DFT results

r²SCAN gives the (-122) surface of AlMo3O8 (space group P-1) an E$_{vac}$ − E$_{F}$ of 5.39 eV.

r²SCAN gives TiMnFeSi (210) (space group F-43m, No. 216) an E$_{vac}$ − E$_{F}$ of 4.06 eV.

r²SCAN gives the (10-12) surface of MgTa3N4 (space group P63/mmc) an E$_{vac}$ − E$_{F}$ of 3.76 eV.

r²SCAN gives GdFeNi$_{4}$ (100) (space group Cmmm, No. 65) an E$_{vac}$ − E$_{F}$ of 3.87 eV.

r²SCAN gives the (10-10) surface of Ir2Si3 (space group P63/mmc) an E$_{vac}$ − E$_{F}$ of 4.92 eV.

r²SCAN gives ErGa$_{3}$ (221) (space group Pm-3m, No. 221) an E$_{vac}$ − E$_{F}$ of 3.85 eV.

r²SCAN predicts that Sr$_{3}$Hg$_{2}$H$_{4}$ (105) (space group I4/mmm, No. 139) has an E$_{vac}$ − E$_{F}$ of 2.74 eV.

r²SCAN gives Fe$_{3}$PdAs$_{8}$ (110) (space group P2/m, No. 10) an E$_{vac}$ − E$_{F}$ of 5.02 eV.

r²SCAN gives the (01-15) surface of BiGaO2 (space group R-3m) an E$_{vac}$ − E$_{F}$ of 3.81 eV.

r²SCAN predicts that Ti$_{4}$CAs$_{3}$ (10-10) (space group P6$_{3}$/mmc, No. 194) has an E$_{vac}$ − E$_{F}$ of 4.54 eV.

r²SCAN predicts that L12-ordered CoNi$_{3}$ (221) has an E$_{vac}$ − E$_{F}$ of 4.61 eV.

r2SCAN+rVV10 gives Sc$_{3}$SbTe$_{2}$ (103) (space group Immm, No. 71) an E$_{vac}$ − E$_{F}$ of 3.50 eV.

r²SCAN gives TiBeGe (10-11) (space group P6$_{3}$/mmc, No. 194) an E$_{vac}$ − E$_{F}$ of 3.90 eV.

r²SCAN gives PtAu$_{4}$ (103) (space group I4/mmm, No. 139) an E$_{vac}$ − E$_{F}$ of 5.24 eV.

r²SCAN gives the (101) surface of FeAl (space group P4/mmm) an E$_{vac}$ − E$_{F}$ of 4.74 eV.

r²SCAN predicts that PtCu$_{3}$Be$_{4}$ (112) (space group I4/mmm, No. 139) has an E$_{vac}$ − E$_{F}$ of 4.65 eV.

r²SCAN predicts that ε-Cu$_{3}$Sn (001) (space group Pmmn, No. 59) has an E$_{vac}$ − E$_{F}$ of 4.57 eV.

r²SCAN gives Ir$_{2}$Pt$_{3}$P$_{10}$ (010) (space group Pc, No. 7) an E$_{vac}$ − E$_{F}$ of 5.25 eV.

PBEsol predicts that Li$_{6}$Al$_{2}$Si (10-11) (space group P-3m1, No. 164) has an E$_{vac}$ − E$_{F}$ of 3.34 eV.

PBEsol predicts that the (01-18) surface of TiWRe2 (space group R-3m) has an E$_{vac}$ − E$_{F}$ of 4.87 eV.

PBEsol gives the (10-12) surface of BaAg4Cd (space group P6/mmm) an E$_{vac}$ − E$_{F}$ of 3.48 eV.

r²SCAN gives the (0001) surface of Sc2NbC2Se (space group P-3m1) an E$_{vac}$ − E$_{F}$ of 5.43 eV.

r²SCAN gives Sc$_{2}$TiB$_{4}$O (0001) (space group R-3m, No. 166) an E$_{vac}$ − E$_{F}$ of 4.28 eV.

r2SCAN+rVV10 predicts that TiNb$_{2}$ (210) (space group P2$_{1}$/m, No. 11) has an E$_{vac}$ − E$_{F}$ of 4.24 eV.

r²SCAN gives RbAg$_{3}$Au$_{2}$ (30-31) (space group P6/mmm, No. 191) an E$_{vac}$ − E$_{F}$ of 3.46 eV.

r²SCAN gives the (11-22) surface of ScBeZn (space group P-6m2) an E$_{vac}$ − E$_{F}$ of 3.69 eV.

PBEsol gives PaSi$_{3}$ (111) (space group Pm-3m, No. 221) an E$_{vac}$ − E$_{F}$ of 3.73 eV.

r²SCAN predicts that Li$_{2}$RuSi$_{3}$ (11-20) (space group P6$_{3}$/mmc, No. 194) has an E$_{vac}$ − E$_{F}$ of 4.12 eV.

PBEsol gives ScTiRu$_{2}$ (112) (space group P4/mmm, No. 123) an E$_{vac}$ − E$_{F}$ of 3.78 eV.

r²SCAN predicts that the (10-10) surface of CaAl3 (space group P63/mmc) has an E$_{vac}$ − E$_{F}$ of 3.36 eV.

r2SCAN+rVV10 gives In$_{3}$SbSe$_{2}$ (110) (space group I4/mmm, No. 139) an E$_{vac}$ − E$_{F}$ of 4.24 eV.

r²SCAN gives dimolybdenum phosphide (011) (space group P2$_{1}$/m, No. 11) an E$_{vac}$ − E$_{F}$ of 4.05 eV.